Calculated properties

When a (100)-oriented surface of ullmannite-type IrSbSe [P213] is calculated with the study of adsorption in HSE06 (starting from r2SCAN+rVV10's structures) (remark: at this coverage), the E_ad of H using HSE06 is -0.68 eV.

When a (001)-oriented surface of monoclinic Al11Ti5 [C2/m] is calculated with the study of adsorption in HSE06 (starting from r2SCAN's structures), the E_ad of H using HSE06 is -0.52 eV, the E_ad of N using HSE06 is -1.37 eV and the hydrogen adsorption energy minus nitrogen adsorption energy with the HSE06 hybrid functional is 0.85 eV.

We ran the study of adsorption in HSE06 (starting from r2SCAN's structures) on a (100)-oriented surface of cubic Zr7ScC8 [Fm-3m] (remark: on one of two sides that nearly tie) and found that its E_ad of H using HSE06 is -1.35 eV.

When a (001)-oriented surface of orthorhombic Ga10Ru12Ta3Ge [Amm2] is calculated with the study of adsorption in HSE06 (starting from r2SCAN's structures), the E_ad of H using HSE06 is -0.50 eV, the E_ads of CO (HSE06) is -0.53 eV and the atomic hydrogen adsorption energy minus CO adsorption energy with the HSE06 hybrid functional is 0.02 eV.

We ran the study of adsorption in HSE06 (starting from r2SCAN's structures) on a (110)-oriented surface of zinc-blende BP and found that its E_ad of H using HSE06 is -0.31 eV.

When a (0001)-oriented surface of rhombohedral Tl2Hf3C2 [R-3m] is calculated with the study of adsorption in HSE06 (starting from r2SCAN's structures), the E_ad of H using HSE06 is 0.32 eV.

We ran the study of adsorption in HSE06 (starting from r2SCAN's structures) on a (210)-oriented surface of orthorhombic HfGe [Pnma] (slab: large) and found that its E_ad of H using HSE06 is -0.11 eV, its E_ad of N using HSE06 is -0.68 eV and its hydrogen adsorption energy minus nitrogen adsorption energy with the HSE06 hybrid functional is 0.57 eV.